| Compound | Symmetry | Theory | Result |
|---|---|---|---|
| ErFe4Si2 | Pnnm | r2SCAN meta-GGA | compression modulus 141 GPa |
| SrIrGa | P4/nmm | r2SCAN meta-GGA | density ρ 8.12 g/cm^3; energy above the convex hull of competing phases -8 meV per atom; energy of cohesion 4.53 eV/atom; total DOS at the Fermi energy 0.12 per eV per atom |